DFT results

V$_{4}$TiO$_{5}$ in P$\bar{1}$, No. 2; r2SCAN; cell volume per atom 9.8 Å³/atom
AlCoSi in Cmce, No. 64; r2SCAN; cell volume per atom 13.2 Å³/atom